Calculated properties

PBEsol run on InGaTe₂H₂ (Pmm2, No. 25) finished: atomic volume = 19 A^3/atom
r2SCAN run on GaAl₂PAs₂ (Cm, No. 8), -2.25% biaxial strain parallel to (001), zero out-of-plane strain finished: conduction-band effective mass = 0.33 m_e
PBEsol run on SiO2 (C2221), -1.5% biaxial strain in the (100) plane finished: conduction-band effective mass = 0.54 m_e [measured: SiO2 (amorphous): electron mass = 0.5 m_e (film, tunnelling effective mass, thermally grown thin oxide, Fowler-Nordheim tunnelling)]
PBE run on NaFe₃AlSi (Immm, No. 71) finished: atomic volume = 15 A^3/atom
SevenNet-0+D3(BJ) (machine-learned potential) run on BaPbF₄ (P4/nmm, No. 129) finished: atomic volume = 18 A^3/atom
PBEsol run on Sn₃CGe₂ (Cm, No. 8) finished: formation energy from the elements = 0.5 eV per atom
HSE06@PBE run on RbLiTa₂O₆ (Pmm2, No. 25) finished: computed lowest direct bandgap = 4.160 eV
r2SCAN run on Ba2SrTi3O9 (P4mm) finished: computed band gap = 2.2 eV
revPBE run on ZrNiSi₂ (P4/mmm, No. 123), constrained to the TiNiSi₂ lattice finished: average DOS within approximately ±0.2 eV of the Fermi level = 0.405 states/eV per atom, average Fermi velocity = 5.041 10⁵ m/s, largest atomic spin magnetic moment = 0.000 Bohr magnetons
PBE run on In₂PtBi₂ (C2/c, No. 15), biaxial ε_∥ = +1.2%, (001) plane finished: unit-cell edge length a = 12.21 angstrom, cell length b = 6.644 angstrom, lattice parameter c = 6.598 angstrom, density ρ = 10.46 g/cm3, average nearest-neighbor distance = 2.874 angstrom, smallest first-neighbour distance of bismuth = 2.939 angstrom
PBE run on ordered PtGe₀.₂₅Si₀.₇₅ (Pm, No. 6), uniaxially strained by +1% along [010], zero transverse strain finished: average DOS within approximately ±0.2 eV of the Fermi level = 0.247 states/eV per atom, E_strain = 1.166 meV per atom, stress along the uniaxial loading direction (positive for tension) = 2.234 GPa
PBEsol run on NbWGeSi₃ (Amm2, No. 38) finished: longest Nb–neighbour distance in the first coordination sphere = 2.693 angstrom